Computed values

La3Zn2Ge2 in Immm by r²SCAN -> D_calc 6.44 g/cc, formation energy ΔEcp relative to the most competing phases 8 meV per atom, cohesive energy 3.98 eV per atom, DOS(EF) 0.43 per eV per atom
FeCo3 in P-6m2, hexagonal by r²SCAN -> total magnetic moment per atom 2.01 μB/atom
BaHo2Te4 in Pnma, orthorhombic by r2SCAN+rVV10 -> B0 45 GPa
alpha2-Ti3Al by linear response in r2SCAN -> λep (r2SCAN) 0.22